Computed values

PBEsol predicts that an In-for-Zn substitution (InZn) (next to 3 S and 1 Te) in rhombohedral ordered ZnS₀.₅Te₀.₅ [R3m] (1 out of 14) has a lattice parameter a of 4.103 angstrom, a lattice constant c of 19.85 angstrom, an average bond length at the dopant site (4 nearest neighbors) of 2.756 angstrom and a ΔV/V (per-atom volumes) of 2.562 %.
PBEsol predicts that the α-Ta₂C (101̄0) surface (d_slab = 8.0 Å) has a specific surface energy of 3.9 J/m^2.
HSE06@PBE gives the (10-10) surface of wurtzite CdS [P63mc] (14.6 Å film) a calculated minimum direct energy gap of 2.201 eV. Experimentally, bulk CdS (P63mc) has a band gap of 2.4 eV (295 K).
EAM (force field) gives monoclinic TiMo [C2/m] an average volume per atom of 16 Å^3/atom.
HSE06 gives orthorhombic Sn₂SiGeO₈ [Immm] (remark: doubtful: it includes the strain energy of another functional's geometry) an excess enthalpy over a mechanical mixture of Cmmm SnGeO₄ and Cmmm SnSiO₄ of 4.061 meV/atom.
PBE predicts that a N-for-S substitution (N_S) in cubic Tl₃VS₄ [I4̄3m] (1 out of 16) (remark: doubtful: it includes the strain energy of another functional's geometry) has a substitution energy E_sub of 2.7 eV.
PBEsol+D3 predicts that the orthorhombic Cs₂O (0 0 1) surface [Pnnm] (d_slab = 10.5 Å) has a specific surface energy of 0.5 J/m^2.
PBEsol predicts that a neutral O vacancy (VO) (site 2 of 2) in rhombohedral Mg₂GeSiO₆ [R3] (40-atom cell, chemical potentials of the pure elements) has a formation enthalpy of 5.9 eV.
PBE predicts that an O-for-N substitution (ON) (next to 1 Ga and 3 In) in rhombohedral ordered In₀.₅Ga₀.₅N [R3m] (1 out of 14) has a substitution energy E_sub of -2.3 eV.
SCAN predicts that tetragonal SiGe₂C₅ [I4̄2m] has an average volume per atom of 10 Å^3/atom.
LDA predicts that neutral antisite Ti on the Ni sublattice (TiNi) in cubic Ti₂MoNi [Fm3̄m] (32 atoms per supercell) has an average DOS within approximately ±0.4 eV of the Fermi level of 0.783 states/eV per atom.
PBEsol predicts that tetragonal Sr₂Mg₃InAg₂ [I4mm] has a theoretical density of 4.808 g/cc, a mean nearest-neighbour distance of 3.037 angstrom, a lattice parameter a of 4.921 angstrom, a lattice constant c of 16.50 angstrom, a mean Mg–neighbor distance (5 nearest neighbors) of 2.934 angstrom and a mean In–neighbor distance (5 nearest neighbors) of 2.976 angstrom.
PBEsol predicts that Se substituting for P (site 4 of 5) in In6P5As [P1] (1 in 10) (remark: doubtful: it includes the strain energy of another functional's geometry) has a substitution energy E_sub of 0.0 eV.
PBEsol gives the (10-10) surface of NiAs-type MnSb [P63/mmc] (14.2 Å film) an average DOS within approximately ±0.2 eV of the Fermi level of 0.583 states/eV per atom, a DOS spin polarization near EF of 7.03 % and a maximum local spin moment of 3.369 μB.
PBE gives a neutral Sn vacancy (VSn) (site 2 of 3) in triclinic ordered Sn₀.₁₈₇₅Si₀.₃₁₂₅Ge₀.₅ [P1] (32 atoms per supercell) a net μ_spin per cell of 0.096 μB and a maximum local spin moment of 0.009 μB.
PET-MAD-S 1.6 (machine-learned potential) gives Zn2C [P42/mnm] a wavenumber of the lowest-lying optical phonon at the Brillouin zone centre (negative if imaginary) of 83.31 cm^-1.
PET-OMAD-S (machine-learned potential) predicts that the (11-20) surface of α-Ti [P63/mmc] (5.9 Å film) has a specific surface energy of 2.0 J/m^2. In experiments on Ti (P63/mmc), the mean surface energy is 1.7 J/m².
PBEsol predicts that the tetragonal HfCoNiSi₂ (1 0 0) surface [I4̄m2] (d_slab = 5.5 Å) has a WF of 4.7 eV.
PET-OMat-S (machine-learned potential) gives monoclinic Al₃As₂P [Cc] a Hill-averaged shear modulus GH of 41.80 GPa, a Hill Young's modulus EH of 105.0 GPa, a frequency of the highest optical mode at Γ in the computed cell of 408.6 cm^-1, an excess enthalpy over a mechanical mixture of F4̄3m AlP and F4̄3m AlAs of 2.717 meV/atom, a VRH Poisson's ratio of 0.256 and a Vickers hardness (empirical model) of 6.312 GPa.
PBEsol gives neutral antisite Al on the P sublattice (AlP) (site 2 of 2) in trigonal Al₃P₂As [P3m1] (24-atom supercell under -1.2% (0001) biaxial strain ({111} of the parent cubic lattice)) an average displacement of first-nearest-neighbor atoms away from the defect site of 0.160 angstrom and a maximum host-atom displacement Δr_max of 0.256 angstrom.
PBEsol gives hexagonal TiCu [P6̄m2] an average DOS within approximately ±0.2 eV of the Fermi level of 1.191 states/eV per atom and an average Fermi velocity of 2.737 10⁵ m/s.
PBE0@PBE predicts that the trigonal Mg₃SSeTe (112̄0) surface [P3m1] (d_slab = 8.6 Å) has an electron affinity χ of 2.8 eV.
SevenNet-0 (machine-learned potential) gives a neutral Pd vacancy in PtPdGe2 [Pmn21] (32-atom cell, from the pure elements) a formation enthalpy of 1.1 eV.
r²SCAN+rVV10 gives the orthorhombic LaMnSi₂ (0 0 1) surface [Cmcm] (d_slab = 4.0 Å) an average DOS within approximately ±0.2 eV of the Fermi level of 0.436 states/eV per atom, a DOS spin polarization near EF of -16.18 % and a maximum local spin moment of 3.549 μB.